Simulation summary

NiP3 on SiGe(110) | r2SCAN | interfacial energy γ 0.60 J m⁻²
I41md TaP(001) on P-4m2 CdZnTe2(100) [zincblende (110)] | r²SCAN+rVV10 with HSE06 band edges (remark: this method failed a lab check: a barrier's change between two metals on one substrate) | Ec − EF at the interface 0.46 eV | EF − Ev at the interface 1.07 eV
crystalline Ru3Ag electrode on amorphous ZrO2 | r2SCAN (remark: a learned potential made the glass; this method failed its lab check) | gate electrode EWF 4.531 eV
tetragonal CuInS2(110)/orthorhombic Bi2Al4O9(010) | r²SCAN+rVV10 with HSE06 band edges | valence band discontinuity ΔEv (positive if higher in CuInS2) 1.92 eV | conduction band discontinuity ΔEc (positive if higher in CuInS2) -0.75 eV
Mg substituting for Ga at the NiAl(001)/GaAs(001) interface, 1.56×10¹⁴ cm⁻² | HSE06 (remark: a lone dopant may differ; an idealized interface; the same calculation in r2SCAN failed its lab check on Si and Ge) | energy at the Ga site in bulk GaAs relative to the main interface site 1.11 eV | energy to move the impurity from the main interface site to the Ga site in the fourth atomic layer of GaAs 0.77 eV | dopant energy on the Ga lattice site in the second GaAs atomic layer from the interface, relative to the primary interface site 0.00 eV
crystalline Al3Re electrode on amorphous HfO2, interfacial oxygen 4.5 nm⁻² | r2SCAN (remark: a learned potential made the glass) | work function Φ of the detached electrode 4.292 eV | work of separation with slabs frozen at the interface geometry 2.987 J m⁻²
tetragonal Ta2Ni(211) on a rhombohedral KPrO2(10-14) substrate | r²SCAN+rVV10 | minimum interfacial distance 1.94 Å | interface dipole Δ 3.57 eV
PtSeS on SnS | r²SCAN+rVV10 with HSE06 band edges | conduction band discontinuity ΔEc (positive if higher in PtSeS) -1.135 eV